First-principles data

an unsupported 6-cation-layer Hf₀.₅Zr₀.₅O₂ (001) slab cleaved from the tetragonal P42/nmc phase (indexed using lattice parameters 3.6, 3.6 and 5.2 Å, Hf planes alternating with Zr planes, 1 exchange(s) of type O → 2 F per 26 Å² on each of the two surfaces) was studied in r2SCAN on r2SCAN+rVV10 geometries (remark: not checked against measurements), where its energy of the parent bulk crystal relative to the bulk monoclinic (P21/c) phase equals 113.7 meV per cation.